Computed values

According to DFT-LDA, monoclinic Nb2W2S5TeSe2 (Pm, #6) (remark: doubtful: it includes the strain energy of another functional's geometry) has a ΔH_mix relative to Nb2W2S5Se3 (Pm) and Nb2W2S5Te3 (Pm) of -8.621 meV per atom.